DFT results

GGA-PBEsol gives MnNaAs (P4/nmm) (+4.5% shear strain between [110] and [001]) a net magnetic moment μ of 0.0 μ_B/atom.

GGA-PBE gives Co9Fe (Amm2) (-1% uniaxial strain along [010]) a net magnetic moment μ of 1.7 μ_B/atom.